First-principles data

[r²SCAN+rVV10] polar orthorhombic (Pca21) Hf0.75Zr0.25O2 with Si on 3.12% of the cation sites, stress-free, one quasi-random Hf23Zr8SiO64 cell, uniform polarization reversal with oxygen crossing the cation planes, through Pbcm (remark: this method missed its lab check; real films switch at far lower fields): Ec (intrinsic, max. path slope, forward) = 18.8 MV/cm, homogeneous-switching coercive field from the path's steepest slope, backward = 19.5 MV/cm
[r2SCAN] polar orthorhombic (Pca21) Hf0.5Zr0.5O2 with Sr on 3.12% of the cation sites and compensating vacancies on 1.56% of the O sites, (001) thin film, in-plane biaxial strain 0%, one Zr16Hf15SrO63 quasirandom supercell, homogeneous ferroelectric switching along the Pbcm path in which O²⁻ penetrates the cation planes (remark: the same calculation in r2SCAN+rVV10 missed its lab check; real films switch at far lower fields): Ec (intrinsic, max. path slope, forward) = 17.5 MV/cm, homogeneous-switching coercive field from the path's steepest slope, backward = 17.9 MV/cm
[r2SCAN] Ca/Sn co-substituted wurtzite AlN with cation-site fractions of 4.17% Ca and 4.17% Sn, zero stress, single Al44Ca2Sn2N48 SQS, homogeneous polarization switching via the nonpolar h-BN-like phase (remark: the same calculation in r2SCAN+rVV10 missed its lab check; real films switch at far lower fields): Ec (intrinsic, max. path slope, forward) = 30.9 MV/cm, homogeneous-switching coercive field from the path's steepest slope, backward = 31.2 MV/cm
[r²SCAN+rVV10] polar orthorhombic (Pca21) HfO2 with Al on 12.5% of the cation sites and compensating vacancies on 3.12% of the O sites, (111) epitaxial film, biaxial strain of 0%, alloy modelled by one Hf28Al4O62 SQS, spatially uniform switching where the spacer layers turn polar and the polar layers turn into spacers (remark: this method missed its lab check; a more distorted form of the stress-free polar phase is lower; another path to the same state is lower; real films switch at far lower fields): Ec (intrinsic, max. path slope, forward) = 8.0 MV/cm, homogeneous-switching coercive field from the path's steepest slope, backward = 10.9 MV/cm
[r2SCAN] oxygen-deficient ferroelectric o-phase ZrO2 (Pca2_1), uncompensated, O-site vacancy fraction 3.12%, (001) film at +2% biaxial strain (Zr32O62 cell), uniform switching through the Pbcm phase, oxygen moving across the cation layers (remark: the same calculation in r2SCAN+rVV10 missed its lab check; real films switch at far lower fields): Ec (intrinsic, max. path slope, forward) = 12.8 MV/cm, homogeneous-switching coercive field from the path's steepest slope, backward = 12.7 MV/cm
[r2SCAN] polar o-Hf0.5Zr0.5O2 co-doped on the cation sublattice with La (12.5%) and Mo (6.25%), unstressed, one Hf13Zr13La4Mo2O64 SQS, uniform polarization inversion, SA-type oxygen displacement across the cation planes, Pbcm structure on the path (remark: the same calculation in r2SCAN+rVV10 missed its lab check; real films switch at far lower fields): Ec (intrinsic, max. path slope, forward) = 16.2 MV/cm, homogeneous-switching coercive field from the path's steepest slope, backward = 22.3 MV/cm
[r²SCAN+rVV10] polar orthorhombic (Pca21) Hf0.25Zr0.75O2 with Y on 6.25% of the cation sites and compensating vacancies on 1.56% of the O sites, fully relaxed at zero stress, one Zr23Hf7Y2O63 special quasirandom structure, uniform switching path that exchanges the polar and spacer layers (remark: this method missed its lab check; real films switch at far lower fields): Ec (intrinsic, max. path slope, forward) = 8.7 MV/cm, homogeneous-switching coercive field from the path's steepest slope, backward = 7.1 MV/cm
[r2SCAN] polar orthorhombic (Pca21) Hf0.5Zr0.5O2, (101) thin film, in-plane biaxial strain +2%, one Hf16Zr16O64 quasirandom supercell, homogeneous ferroelectric switching along the Pbcm path in which O²⁻ penetrates the cation planes (remark: the same calculation in r2SCAN+rVV10 missed its lab check; real films switch at far lower fields): Ec (intrinsic, max. path slope, forward) = 18.2 MV/cm, homogeneous-switching coercive field from the path's steepest slope, backward = 18.1 MV/cm
[r2SCAN] polar o-HfO2 co-doped on the cation sublattice with Sr (6.25%) and Mo (6.25%), unstressed, one Hf28Sr2Mo2O64 SQS, uniform polarization inversion, SA-type oxygen displacement across the cation planes, Pbcm structure on the path (remark: the same calculation in r2SCAN+rVV10 missed its lab check; real films switch at far lower fields): Ec (intrinsic, max. path slope, forward) = 18.4 MV/cm, homogeneous-switching coercive field from the path's steepest slope, backward = 16.9 MV/cm
[LDA] polar orthorhombic (Pca21) ZrO2 with Lu on 6.25% of the cation sites and compensating vacancies on 1.56% of the O sites, (111) film at 0% biaxial strain, one quasi-random Zr30Lu2O63 cell, uniform polarization reversal through the tetragonal structure (remark: the same calculation in r2SCAN+rVV10 missed its lab check; real films switch at far lower fields): Ec (intrinsic, max. path slope, forward) = 8.1 MV/cm, homogeneous-switching coercive field from the path's steepest slope, backward = 7.3 MV/cm
[LDA] Sr/Hf co-substituted wurtzite AlN with cation-site fractions of 4.17% Sr and 4.17% Hf, zero stress, single Al44Sr2Hf2N48 SQS, homogeneous polarization switching via the nonpolar h-BN-like phase (remark: the same calculation in r2SCAN+rVV10 missed its lab check; real films switch at far lower fields): Ec (intrinsic, max. path slope, forward) = 25.6 MV/cm, homogeneous-switching coercive field from the path's steepest slope, backward = 25.4 MV/cm
[LDA] ZrO2 in the polar orthorhombic (Pca2₁) phase with anion-site N (3.12%) and compensating vacancies on 1.56% of the O sites, (001) film at +2% biaxial strain (Zr32O61N2 cell), uniform switching through the Pbcm phase, oxygen moving across the cation layers (remark: the same calculation in r2SCAN+rVV10 missed its lab check; real films switch at far lower fields): Ec (intrinsic, max. path slope, forward) = 15.7 MV/cm, homogeneous-switching coercive field from the path's steepest slope, backward = 14.7 MV/cm
[LDA] polar orthorhombic (Pca21) HfO2 with Be on 3.12% of the cation sites and compensating vacancies on 1.56% of the O sites, (111) film, 0% biaxial strain, Hf31BeO63 SQS cell, homogeneous polarization switching via the tetragonal phase (remark: the same calculation in r2SCAN+rVV10 missed its lab check; the tetragonal structure is distorted; real films switch at far lower fields): Ec (intrinsic, max. path slope, forward) = 14.8 MV/cm, homogeneous-switching coercive field from the path's steepest slope, backward = 12.8 MV/cm
[LDA] non-centrosymmetric orthorhombic Pca21 HfO2 with S on 1.56% of the anion positions, uniform P → −P switching, polar ↔ spacer layer conversion, unstressed Hf32O63S cell (remark: the same calculation in r2SCAN+rVV10 missed its lab check; real films switch at far lower fields): Ec (intrinsic, max. path slope, forward) = 17.7 MV/cm, homogeneous-switching coercive field from the path's steepest slope, backward = 16.3 MV/cm
[r2SCAN] wurtzite ZnO with Na on 16.7% of the cation sites and Ga on 16.7% of the cation sites, stress-free, one quasi-random Zn32Na8Ga8O48 cell, uniform polarization reversal through the layered hexagonal structure (remark: the same calculation in r2SCAN+rVV10 missed its lab check; real films switch at far lower fields): Ec (intrinsic, max. path slope, forward) = 15.5 MV/cm, homogeneous-switching coercive field from the path's steepest slope, backward = 15.7 MV/cm
[r2SCAN] polar o-Hf0.5Zr0.5O2 co-doped on the cation sublattice with Y (9.38%) and V (9.38%), fully relaxed at zero stress, one Hf13Zr13Y3V3O64 special quasirandom structure, uniform switching path that exchanges the polar and spacer layers (remark: the same calculation in r2SCAN+rVV10 missed its lab check; the polar phase is strongly distorted; real films switch at far lower fields): Ec (intrinsic, max. path slope, forward) = 5.8 MV/cm, homogeneous-switching coercive field from the path's steepest slope, backward = 5.7 MV/cm